Crystal  Symmetry  System  Theory  Acoustic phonons' share of the holes' resistance, to the nearest 5% [%]  Holes' density-of-states mass on HSE06's bands [mₑ]
hexagonal tungsten ditelluride  P63/mmc, No. 194  carriers: holes  PBEsol, with HSE06's band energies  25  1.09
chalcopyrite BeGeN2  -  carriers: holes  PBEsol, with HSE06's band energies  25  1.73